At the SCAN+rVV10 level, TaCrSiC3 (P3m1, No. 156) shows a N(E) within ~0.2 eV of EF of 0.324 states/eV per atom, a spin polarisation of the electronic states near the Fermi level of -43.12 % and a maximum site-projected spin moment of 2.318 μB.

At the r2SCAN level, Sc3Ru2Zn (P4/mmm) shows a N(E) within ~0.2 eV of EF of 0.603 states/eV per atom, a direction-averaged Drude plasma frequency of 5.754 eV, a Drude plasma frequency for light polarized in the basal plane of 5.676 eV, an ωp ∥ c of 5.907 eV, a bulk resistivity × MFP, directional mean of 9.198 10⁻¹⁶ Ω m² and a ρλ perpendicular to the c-axis of 8.996 10⁻¹⁶ Ω m².

At the r²SCAN-L level, Ti4GeC2P (P-6m2, No. 187) (lattice fixed to that of Hf4GeC2P) (remark: doubtful: the average over energy may be far from the value at the Fermi level itself, and can even change the other way) shows a N(E) within ~0.2 eV of EF of 0.449 states/eV per atom.

According to HSEsol, intermetallic CrIr3 (Pm-3m, No. 221) has a N(E) within ~0.2 eV of EF of 0.513 states/eV per atom, a spin polarisation of the electronic states near the Fermi level of 41.66 % and a maximum site-projected spin moment of 2.866 μB.

At the revTPSS level, MgSiN2 (R-3m) (on the lattice of MgCN2) shows a N(E) within ~0.2 eV of EF of 0.044 states/eV per atom.

At the TPSS level, titanium ruthenium silicide (Ti2RuSi2) (P4/mbm, No. 127) shows a N(E) within ~0.2 eV of EF of 0.595 states/eV per atom.

According to OFR2, intermetallic ReIr5 (Cmmm, No. 65) (ε_biax = -1.5% in the (001) plane) has a N(E) within ~0.2 eV of EF of 0.769 states/eV per atom, a strain energy Es of 14.54 meV atom⁻¹ and a direction-averaged in-plane stress σip (positive for tension) of -11.07 GPa.

At the HSE06 level, yttrium zinc silicide (Y4ZnSi3) (P4/mmm, No. 123) shows a N(E) within ~0.2 eV of EF of 0.614 states/eV per atom.

At the r2SCAN level, manganese copper fluoride (MnCuF6) (R-3, No. 148) (remark: not the ground state) shows a N(E) within ~0.2 eV of EF of 0.456 states/eV per atom, a spin polarisation of the electronic states near the Fermi level of -100 % and a maximum site-projected spin moment of 2.538 μB.

At the r²SCAN+SOC level, cadmium zinc tungsten arsenide (CdZn2WAs4) (I-42m, No. 121) (lattice fixed to that of MgZn2WAs4) shows a N(E) within ~0.2 eV of EF of 0.133 states/eV per atom.

At the LDA (VWN)+SOC level, WMoRu2 (I4/mmm) shows a N(E) within ~0.2 eV of EF of 1.040 states/eV per atom and an average vF of 5.428 10⁵ m/s.

At the optB86b-vdW level, MoPAs (C2/m, No. 12) shows a N(E) within ~0.2 eV of EF of 0.263 states/eV per atom.

At the HSE06 level, intermetallic Al2ZrTi (P4mm, No. 99) shows a N(E) within ~0.2 eV of EF of 0.626 states/eV per atom and an average vF of 3.965 10⁵ m/s.

According to HSE12s, intermetallic Ti6InSn2 (P-62m, No. 189) has a N(E) within ~0.2 eV of EF of 0.567 states/eV per atom.

At the LAK level, Hf4AuGeN2 (P-6m2, No. 187) shows a N(E) within ~0.2 eV of EF of 0.328 states/eV per atom.

According to AM05, intermetallic IrPt3 (Pmmm, No. 47) has a N(E) within ~0.2 eV of EF of 1.561 states/eV per atom and an average vF of 3.232 10⁵ m/s.